[PBEsol ΔSCF on r2SCAN+rVV10 geometries] pristine monoclinic HfO₂(-111), surface O atom (bonded to 2 Hf, and to Si of the adsorbate; level with the adsorbate-free surface's top heavy atom) beside intact adsorbed SiF4, surface coverage 0.76 nm⁻² (remark: its lab check passed, but had no case like this; at best metastable, as a reacted form is lower): binding energy Eb of the oxygen 1s level with respect to the vacuum level of the surface without adsorbates (calibrated to one measured line) = 536.43 eV, ΔEB(O 1s) relative to the substrate line = 0.78 eV
[HSE06 ΔSCF on r2SCAN+rVV10 geometries] bare monoclinic ZrO2(-111), surface O atom (bonded to 2 Zr, and to Zr of the adsorbate; 0.1 Å above the adsorbate-free surface's top heavy atom) beside intact adsorbed Zr(NMe2)4, coverage 0.75 per nm² (remark: its lab check passed, but had no case like this; at best metastable, as a reacted form is lower): binding energy Eb of the oxygen 1s level with respect to the vacuum level of the surface without adsorbates (calibrated to one measured line) = 534.53 eV, ΔEB(O 1s) relative to the substrate line = -0.65 eV
[PBEsol ΔSCF on r2SCAN+rVV10 geometries] α-cristobalite SiO₂(101) surface with 4.9 single silanol groups per nm², surface O atom (bonded to Si, and to Si of the adsorbate; 0.3 Å below the adsorbate-free surface's top heavy atom) beside the adsorbed product of the step O-SiH3* + N2H4 → O-SiH2(NHNH2)* + H2 (earlier: SiH3(NiPr2) binds at O-H and loses NiPr2 as HNiPr2), surface coverage 0.61 nm⁻² (remark: its lab check passed, but had no case like this; the product may have lower forms): binding energy Eb of the oxygen 1s level with respect to the vacuum level of the surface without adsorbates (calibrated to one measured line) = 537.81 eV, ΔEB(O 1s) relative to the substrate line = -0.13 eV
[PBEsol ΔSCF on r2SCAN+rVV10 geometries] Si(100)-(2×1) with two H atoms per dimer, one at each end, O atom (bonded to Mo, and to Si of the surface) of intact adsorbed MoOCl4, surface coverage 0.85 nm⁻² (remark: its lab check passed, but had no case like this; partly dissociated, with a bond stretched by over 18%; at best metastable, as a reacted form is lower; a bond of the surface opens): binding energy Eb of the oxygen 1s level with respect to the vacuum level of the surface without adsorbates (calibrated to one measured line) = 535.77 eV
[r2SCAN ΔSCF on r2SCAN+rVV10 geometries] (001)-oriented anatase TiO₂ after surface hydroxylation (4.7 × 10¹⁴ terminal OH groups/cm²), surface O atom (bonded to 2 Ti, and to Si of the adsorbate; 0.7 Å below the adsorbate-free surface's top heavy atom) beside intact adsorbed SiCl4, surface coverage 0.78 nm⁻² (remark: its lab check passed, but had no case like this; the real surface's full reconstruction is left out): binding energy Eb of the oxygen 1s level with respect to the vacuum level of the surface without adsorbates (calibrated to one measured line) = 536.85 eV, ΔEB(O 1s) relative to the substrate line = 1.19 eV, initial-state component of the O 1s binding energy shift with respect to the substrate line = 0.40 eV, O 1s XPS shift due to final-state effects, measured from the substrate's own peak = 0.79 eV
[PBEsol ΔSCF on r2SCAN+rVV10 geometries] fluorinated wurtzite ZnO(10-10) slab, 11.9 F per nm², surface O atom (bonded to Mo of the adsorbate; 1.0 Å above the adsorbate-free surface's top heavy atom) beside reacted MoF6 (split into F5MoO (with O from the slab, on Zn) and F (on Zn)), surface coverage 0.75 nm⁻² (remark: its lab check passed, but had no case like this; the surface is metastable, as it has a lower form; other products may be lower; less sure, as electrons probably drifted into a level that the hole pulls down): binding energy Eb of the oxygen 1s level with respect to the vacuum level of the surface without adsorbates (calibrated to one measured line) = 538.41 eV, ΔEB(O 1s) relative to the substrate line = 1.22 eV
[RPBE ΔSCF on r2SCAN+rVV10 geometries] clean Pt(111), O atom (in C5MoO5; bonded to C; O-C 1.13 Å) of reacted Mo(CO)6 (split into C5MoO5 (on Pt) and CO (on Pt)), surface coverage 0.94 nm⁻² (remark: its lab check passed, but had no case like this; other products may be lower; a charge-transfer final state, so the main line may lie higher): O 1s core-level binding energy (CLBE, Fermi-level reference, aligned to one measured peak) = 532.55 eV
[HSE06 ΔSCF on r2SCAN+rVV10 geometries] a-Al₂O₃ functionalized with OH at 7.2 groups/nm², O atom (bonded to C and Si; accepting an H bond from N, accepting an H bond from O) of intact adsorbed (3-aminopropyl)triethoxysilane, surface coverage 0.45 nm⁻² (remark: its lab check passed, but had no case like this; one small patch, and a learned potential made the glass; the surface is metastable, as it has a lower form): binding energy Eb of the oxygen 1s level with respect to the vacuum level of the surface without adsorbates (calibrated to one measured line) = 537.64 eV, ΔEB(O 1s) relative to the substrate line = 1.65 eV
[HSE06 ΔSCF on r2SCAN+rVV10 geometries] hydroxylated (0001) surface of hexagonal La₂O₃ with 10.0 OH groups per nm², surface O atom (bonded to H and 2 La, and to Zr of the adsorbate; level with the adsorbate-free surface's top heavy atom; one of 2 alike) beside the adsorbed product of the step O-Zr(C5H5)(NMe2)2* + H2O → O-Zr(C5H5)(NMe2)(OH)* + HNMe2 (earlier: ZrCp(NMe2)3 binds at O-H and loses NMe2 as HNMe2), surface coverage 0.83 nm⁻² (remark: its lab check passed, but had no case like this; one of several forms of this termination; the surface is metastable, as it has a lower form; the product may have lower forms; a little less sure, as it converged slowly): binding energy Eb of the oxygen 1s level with respect to the vacuum level of the surface without adsorbates (calibrated to one measured line) = 534.42 eV
[PBEsol ΔSCF on r2SCAN+rVV10 geometries] beta-Ga₂O₃ (010) (clean surface), surface O atom (bonded to 2 Ga, and to Mo of the adsorbate; 0.2 Å above the adsorbate-free surface's top heavy atom) beside reacted MoO2Cl2 (split into ClMoO2 (on Ga and O) and Cl (on Ga)), surface coverage 0.73 nm⁻² (remark: its lab check passed, but had no case like this; the surface is metastable, as it has a lower form; other products may be lower): binding energy Eb of the oxygen 1s level with respect to the vacuum level of the surface without adsorbates (calibrated to one measured line) = 537.30 eV, ΔEB(O 1s) relative to the substrate line = 0.88 eV
[RPBE ΔSCF on r2SCAN+rVV10 geometries] 1 ML H(fcc)/Ru(0001), O atom (in C8H21HfO4; bonded to C and Hf; O-C 1.41 Å, O-Hf 1.94 Å; one of 2 alike) of reacted Hf(OEt)4 (turned into C8H21HfO4 (with H from the slab, on Ru)), surface coverage 0.63 nm⁻² (remark: its lab check passed, but had no case like this; other products may be lower): O 1s core-level binding energy (CLBE, Fermi-level reference, aligned to one measured peak) = 530.68 eV
[r2SCAN ΔSCF on r2SCAN+rVV10 geometries] TiN(111) with a full NH adlayer extending the nitrogen sublattice, O atom (in HO2; bonded to O, and to Ti of the surface) of reacted O3 (split into HO2 (with H from the slab, on Ti) and O (on Ti)), surface coverage 1.08 nm⁻² (remark: its lab check passed, but had no case like this; an idealized termination; other products may be lower): O 1s core-level binding energy (CLBE, Fermi-level reference, aligned to one measured peak) = 530.98 eV
[r2SCAN ΔSCF on r2SCAN+rVV10 geometries] amorphous Si3N4 with 4.3 F and 4.3 NH per nm², O atom (bonded to N of the surface) of reacted O3 (split into O (on N) and O2 (on Si)), coverage 0.86 per nm² (remark: its lab check passed, but had no case like this; one small patch, and a learned potential made the glass; the surface is metastable, as it has a lower form; other products may be lower; less sure, as electrons probably drifted into a level that the hole pulls down): binding energy Eb of the oxygen 1s level with respect to the vacuum level of the surface without adsorbates (calibrated to one measured line) = 537.65 eV